The Pb<sub>In</sub> defect (site 3 of 3) in BiIn<sub>3</sub>O<sub>6</sub> in R3 (substituted fraction x = 1/9) was studied in DFT-PBE, where its lattice constant a equals 5.746 Å, its lattice constant c equals 15.18 Å, its mean distance from the doped site to its 6 nearest neighbours equals 2.413 Å and its change in volume per atom equals 2.337 %. Hf<sub>4</sub>AgIn in C2/m was studied in DFT-PBE, where its density of states within about 0.2 eV of the Fermi level equals 0.528 states/eV per atom.